Computed values

monoclinic PdRb4C16Br6 (space group No. 8) was studied in a learned potential, on a structure that the potential relaxed and DFT didn't, where its MLIP-relaxed volume (no DFT relaxation) equals 19.30 Å³ per atom, its ΔEf with both energy and relaxation from an ML potential instead of DFT equals -0.618 eV/atom and its MLIP energy above competing phases (MLIP-relaxed structure, no DFT relaxation) equals 31 meV per atom.
Within r²SCAN+rVV10, rhombohedral CuCl3 (space group No. 148) is found to have a density ρ of 3.27 g/cc, an energy relative to competing phases of 56 meV per atom and a cohesive energy of the solid of 2.61 eV/atom.
Within r²SCAN+rVV10, orthorhombic Fe2BiRbO5 (space group No. 60) is found to have an atomic volume of 15.2 Å³ per atom.
LiErTe2 (space group P3m1) was studied in r²SCAN+rVV10 (remark: 4f levels left out), where its theoretical band-gap energy equals 1.66 eV.